First-principles data

LaSO (Cmce), (110) surface plane, d_slab = 10.7 Å; BLYP+D3(BJ); calculated minimum direct energy gap 2.091 eV
Ba3SrF4I4, sheet; r2SCAN meta-GGA (remark: doubtful: the cell and its end members may not have kept one structure); mixing energy relative to isostructural SrFI and BaFI sheets 7.687 meV/atom
WC-type NbN, (11-20) surface plane, d_slab = 4.4 Å; PW91 (remark: doubtful: it includes the strain energy of another functional's geometry); surface energy σ 2.9 J m⁻²
CrB (Cmcm), (001) surface, 5.8 Å film; DFT (PBEsol) (remark: doubtful); electronic DOS in a window of about ±0.2 eV centered on the Fermi energy 0.925 states/eV per atom
BaSr2ZrTi2O9 (P-3m1); DFT (PBE) (remark: doubtful: it includes the strain energy of another functional's geometry); formation energy -3.1 eV atom⁻¹
CoNiGeSi (P21), (001) surface, 13.6 Å film; DFT (PBEsol); electronic DOS in a window of about ±0.2 eV centered on the Fermi energy 0.406 states/eV per atom
CaHF (F-43m), (110) surface plane, d_slab = 9.5 Å; DFT (PBEsol); film thickness (nucleus to nucleus) 7.812 Å; separation of the closest pair of atoms 2.223 Å
Re2WMoO12 (P4mm); DFT (PBEsol); mass per unit volume 6.538 g/cm³; unit-cell edge length a 5.313 Å; unit-cell edge length c 7.596 Å; average distance between W and its 5 nearest neighbours 1.884 Å; average distance between Re and its 5 nearest neighbours 1.850 Å